[DFT (r2SCAN)] cubic diamond (C), interstitial sodium atom (Na_{i}): closest sodium–carbon distance, charge state +1 = 1.72 angstrom, closest sodium–carbon distance, charge state 0 = 1.72 angstrom
[hybrid DFT (HSE06)] B4C [Cm], interstitial Na: closest sodium–carbon distance, charge state +1 = 1.92 angstrom